DFT results

At the LAK on r2SCAN geometries level, an O atom (bonded to 1 In and 2 Ga; 2.52 Å from the defect) at an O vacancy holding one H (charge +1; as H on metal; the missing O was bonded to 2 In and 2 Zn; nearest metals Zn at 1.8 Å, Zn at 1.8 Å, In at 2.6 Å, In at 2.7 Å and Ga at 2.8 Å) in amorphous InGaZnO4 (cooled at 270 K/ps) (remark: such values missed their lab check; a learned potential made the glass) shows a C_Q(¹⁷O) of 4.42 MHz.